{"compound": "amorphous InGaZnO4 of low density (5.53 g/cm³)", "system": "O atom (bonded to 1 In, 1 Ga and 2 Zn; 3.38 Å from the defect) at an O vacancy holding two H (charge 0; as two H on metals; the missing O was bonded to 2 In, 1 Ga and 1 Zn; nearest metals Ga at 1.7 Å, Zn at 2.1 Å, In at 2.5 Å, In at 2.8 Å and Ga at 2.9 Å)", "method": "DFT-r2SCAN", "remark": "not checked against measurements; a learned potential made the glass; with the core hole its sign may differ", "initial-state O 1s binding energy relative to the average for oxygen in the defect-free film [eV]": -0.10, "ΔE_B(O 1s, initial state) with respect to the same site in the defect-free cell [eV]": -0.29}